Calculated properties

Calculations on CsGeO6Cl (P312) (-1.6% uniaxial strain along [11-20]) with HSE06 yield a unit-cell parameter a of 4.726 Å, a lattice parameter c of 6.817 Å, a crystal density of 4.295 g/cm^3, a mean nearest-neighbour distance of 1.831 Å, a shortest Cs–neighbor distance in the first coordination shell of 3.005 Å and a first-shell Cs bond distance (max.) of 3.020 Å.